First-principles data

With LAK on r²SCAN geometries, we obtain for Zn2SnO4 (P4122) with Ta on 12.5% of the Zn sites (3.1×10²¹ cm⁻³) (periodic array of neutral dopants, site beside 6 O, at the undoped r2SCAN lattice, site symmetry 1, no spin-orbit coupling) (remark: not checked against measurements; its carriers are neither clearly free nor bound) a mean energy of the second-lowest majority-spin Ta d level in the conduction band (above the valence band edge) of 5.30 eV, a bottom of the second-lowest majority-spin Ta d level in the conduction band (above the valence band edge) of 4.70 eV, a top of the second-lowest majority-spin Ta d level in the conduction band (above the valence band edge) of 5.86 eV, a filling of the second-lowest majority-spin Ta d level in the conduction band of 0.0 % and a share on Ta of the second-lowest majority-spin Ta d level in the conduction band of 52 %.